{"compound": "tetragonal CaFe2Si2", "space_group": "I4/mmm, tetragonal", "system": "(001) surface", "method": "r2SCAN", "work function [eV]": 2.2}
{"compound": "orthorhombic Ni2P4Ra", "space_group": "Immm, orthorhombic", "system": "(211) surface, no spin", "method": "r2SCAN", "work function [eV]": 3.7}